DFT results

## gas-phase dissociative electron attachment e⁻ + BMe2(OPh) → BMe(OPh) + CH3⁻
ωB97M-V//ωB97X-D3(BJ) results
remark: not checked against measurements
thermochemical threshold energy at 0 K: 4.48 eV

## Cl on O's site in amorphous In-Ga-Zn oxide (In:Ga:Zn = 2:2:1), mean over sites
HSE06 + transition-state theory with r2SCAN prefactors results
remark: a learned potential made the glass; not checked against measurements; a lower hop is often missed; one hop doesn't show how mobile it is
log10 of the lowest-barrier hop's rate per second (charge +1, Cl moves to another place, at 100 °C): -2.5
log10 of the lowest-barrier hop's rate per second (charge +1, Cl moves to another place, at 250 °C): 2.1
log10 of the lowest-barrier hop's rate per second (charge +1, Cl moves to another place, at 400 °C): 4.6

## amorphous In-Ga-O with In:Ga = 1:2, O atom (bonded to 1 In and 2 Ga at 1.82 to 2.07 Å), no defects, quench #6
r2SCAN results
remark: such values missed their lab check; a learned potential made the glass
quadrupole coupling C_Q of ¹⁷O: 5.07 MHz
field-gradient asymmetry η: 0.51

## Ti monomer on Nb(110)
transition-state theory on PBEsol with r2SCAN+rVV10's prefactor results
remark: the same calculation in r2SCAN+rVV10 missed its lab check on barriers; functionals disagree on its spin
rate per path of hopping in the easiest direction (25 °C): 1.1e+09 s⁻¹
rate per path of hopping in the easiest direction (100 °C): 4.7e+09 s⁻¹
rate per path of hopping in the easiest direction (250 °C): 2.6e+10 s⁻¹
rate per path of hopping in the easiest direction (400 °C): 6.9e+10 s⁻¹

## CuZn (Pm3̄m, cubic), brittle cleavage parallel to the (100) crystallographic plane, complementary Zn- and Cu-terminated surfaces, initial interplanar distance 1.46 Å at the cleavage plane
r2SCAN+rVV10 on r2SCAN geometries results
remark: not checked against measurements
relaxed work of separation (both faces together, in the 1×1 cell): 3.74 J/m²
rigid work of separation (both faces together, unrelaxed): 3.83 J/m²
peak traction (in rigid separation, estimated at r2SCAN's peak opening): 20.1 GPa

## Al(CH₃)₂Cl₂* → Al(CH₃)₂Cl* + Cl* on Al/Cu-terminated η2-CuAl(001) (axes b < c < a)
rev-vdW-DF2 results
remark: this method puts whole depositions too far uphill
reaction energy (each species adsorbed separately): -0.19 eV

## substrate-free HfO₂ film 5 cation layers thick, cut parallel to the (101) plane of the tetragonal P42/nmc crystal, top and bottom surfaces each with 1 HCl added per 45 Å², Miller indices of the 3.6 × 3.6 × 5.2 Å cell
one-shot HSE06 on r2SCAN+rVV10 orbitals and geometries results
remark: not checked against measurements; the bare film is only metastable
energy change from the bare film (per HCl taken up, negative if favorable): -1.976 eV

## gaseous dichlorodioxomolybdenum (MoO2Cl2), Cl atom (bonded to Mo; one of 2 alike), one molecule in free space
all-electron r2SCAN ΔSCF on r2SCAN+rVV10 geometries results
remark: its lab check passed, but lacked some of these elements
core-level Cl 2p3/2 binding-energy shift (relative to Cl bonded to H in gaseous HCl): -0.83 eV

## amorphous SiO2 between Ru(0001) electrodes with 1.1 more O per nm², O atom (bonded to 1 Si at 1.66 Å, 1 Al at 1.88 Å and 1 Ru at 2.20 Å; bonded to the added Al; 1.6 Å into the amorphous SiO2 from the electrode's outer plane) at Al on Ru's site (in the electrode's outer plane) in a stack
r2SCAN ΔSCF results
remark: atoms' shifts narrowly missed their lab check; one small model of the interface; the shift's zero is unsure by a few tenths of an eV
core-level O 1s binding-energy shift (relative to the mean line 3 to 5.5 Å from the metal in the amorphous SiO2 without the defect): -1.46 eV

## borophosphosilicate glass with three B and two P to 14 Si (modelled as Si28B6P4O75), reaction P-O + CH3OH → P-OCH3 + H-O of one molecule with one P-O bond, at one 1.57 Å bond picked as typical, with the attacked P bonded to 4 O, and the leaving O to 1 P and 1 Si at an angle of 123° to the bond
transition-state theory on r2SCAN+rVV10 results
remark: not checked against measurements; the glass is a bond-switching model; no tunnelling or back reaction
log10 of the prefactor in s⁻¹ (including the zero-point term, 25 °C): 13.7
log10 of the prefactor in s⁻¹ (including the zero-point term, 400 °C): 12.9
log10 of the prefactor in s⁻¹ (including the zero-point term, 900 °C): 12.6

## anosovite-type tritantalum pentanitride, vanadium at the Ta position, Wyckoff position 8f, coordinated by 6 N at 2.09 Å on average
HSE06 results
remark: less sure for a partly filled d or f shell; this method missed its lab check
transition level above valence band (+4/0): 0.74 eV
transition level below conduction band (+4/0): 1.53 eV
transition level above valence band (0/-1): 1.41 eV
transition level below conduction band (0/-1): 0.87 eV
transition level above valence band (-1/-2): 1.71 eV
transition level below conduction band (-1/-2): 0.56 eV

## Ca-Ti co-doped wurtzite Al₀.₆₇Sc₀.₃₃N with 2.08% Ca and 2.08% Ti on the cation sites, unstressed, one Al₃₀Sc₁₆TiCaN₄₈ SQS, uniform polarity inversion across the flat-layer hexagonal state
r2SCAN+rVV10 results
mean travel of the anions relative to the cations: 1.033 Å
effective charge of an anion over its travel: -3.04 e